First-principles data

1. La7Fe4C9 in C2/m: r²SCAN free-carrier plasma frequency 1.32 eV, Fermi-surface rms average of vF 2.24 ×10⁵ m/s, ρ·λ 68.1 ×10⁻¹⁶ Ω m², lowest Drude plasma frequency 0.83 eV, ωp,max 1.72 eV, product of bulk resistivity and mean free path (ρ0λ) along the optimal axis 47.1 ×10⁻¹⁶ Ω m²
2. MgInAlO4 in P4_122: r²SCAN O 2p PDOS per atom integrated over occupied states 5.2, VBM-referenced center of mass of the occupied O 2p partial DOS -2.23 eV
3. shandite Ni3Sn2S2: r²SCAN elastic stiffness constant C11 117 GPa, elastic stiffness constant C12 53.5 GPa, elastic stiffness constant C13 59.2 GPa, elastic stiffness constant C33 181 GPa, elastic stiffness constant C44 47.0 GPa, elastic stiffness constant C14 -5.2 GPa
4. SrNiHf2N4 in Cmcm: r²SCAN partial DOS of Sr 4d states at EF per eV and Sr atom 0.033, partial DOS of Ni 3d states at EF per eV and Ni atom 0.47, partial DOS of Hf 5d states at EF per eV and Hf atom 0.043, partial DOS of N 2p states at EF per eV and N atom 0.091
5. Fe2Pd in Fd-3m: r2SCAN + SOC spin magnetization μ₀M 1.76 T
6. CuMoSbO6 in P42nm: r2SCAN+U dE_g/dP 7.7 meV/GPa, computed dE_g/d ln V -1.58 eV, d(log moment)/d(log volume) 0.11, hydrostatic bulk modulus 207 GPa
7. CrFeAl12 in Amm2: r²SCAN free-carrier plasma frequency 3.09 eV, Fermi-surface rms average of vF 4.50 ×10⁵ m/s, ρ·λ 25.0 ×10⁻¹⁶ Ω m², lowest Drude plasma frequency 2.78 eV, ωp,max 3.54 eV, product of bulk resistivity and mean free path (ρ0λ) along the optimal axis 19.7 ×10⁻¹⁶ Ω m²
8. SrHgZn2F8 in I-4: r²SCAN Hg 5d PDOS per atom integrated over occupied states 9.9, VBM-referenced center of mass of the occupied Hg 5d partial DOS -3.13 eV, Zn 3d PDOS per atom integrated over occupied states 9.9, VBM-referenced center of mass of the occupied Zn 3d partial DOS -2.63 eV, F 2p PDOS per atom integrated over occupied states 5.8, VBM-referenced center of mass of the occupied F 2p partial DOS -1.96 eV